First-principles data

Compound, Symmetry, System, Functional, Remark, Electron effective mass m* [m0]
LiNaNbO₆Ta, "R3, No. 146", 2/2 superlattice, DFT (PBE), doubtful: the result may have an error that comes from the set-up or the analysis, 1.03